Calculated properties

Calculations on the gas-phase oxidative addition Ru(cod)(CO)2 + NH3 → RuH(NH2)(cod)(CO)2 (cod: 1,5-cyclooctadiene) with ωB97M-V//ωB97X-D3(BJ) yield a Eckart tunneling factor at the highest transition state (100 °C) of 4.1, a Eckart tunneling factor at the highest transition state (200 °C) of 2.3, a Eckart tunneling factor at the highest transition state (300 °C) of 1.7 and a Eckart tunneling factor at the highest transition state (400 °C) of 1.5.
Calculations on an In atom (bonded to 6 O at 2.04 to 2.36 Å) in a-InGaZnO<sub>4</sub> obtained at a quenching rate of 270 K ps⁻¹ (defect-free, quenched sample 5) with r2SCAN with semicore states (remark: such values missed their lab check, which had only other elements; a learned potential made the glass) yield a quadrupole coupling C_Q of ¹¹⁵In of -156 MHz.
With r2SCAN + Landauer transport, we obtain for the Σ3 (112)[1-10] symmetric tilt grain boundary in CsCl-type RhAl (remark: this method missed its lab check on pure metals' clean boundaries) a specific resistance of 1.87 fΩ m², a mean electron reflection probability of 44.4 % and a Landauer conductance per area of 0.2377 ×10¹⁵ S/m².
Calculations on AlF on Ru(0001) (1.02 nm² cell) with harmonic free energies on optB88-vdW//rev-vdW-DF2 (remark: not checked against measurements; rough, and ignores reactions) yield an equilibrium coverage (200 °C, under 10 Pa of AlF) of 13.8 per nm², an equilibrium coverage (300 °C, under 10 Pa of AlF) of 13.8 per nm² and an equilibrium coverage (400 °C, under 10 Pa of AlF) of 11.8 per nm².